DSH run on Rb2CuAuCl2Br4 [I4/mmm, No. 139], Te dopant on a Br site (TeBr), 1 in 12 (remark: doubtful) finished: calculated largest energy gap near the Fermi level = 0.206 eV
r²SCAN+rVV10 run on titanite-type CaGe2O5 [C2/c, No. 15], vanadium dopant on a Ge site (6-fold site), 1 in 8 (remark: doubtful) finished: calculated largest energy gap near the Fermi level = 1.482 eV
HSE run on GeSi5 [P2, No. 3], C dopant on a Ge site (CGe), 1 in 8 finished: calculated largest energy gap near the Fermi level = 1.033 eV, calculated HOMO-LUMO energy gap ΔE_HL = 1.033 eV
HSE run on MgHg2ZnTe4 [R3m] finished: calculated largest energy gap near the Fermi level = 0.741 eV, calculated HOMO-LUMO energy gap ΔE_HL = 0.741 eV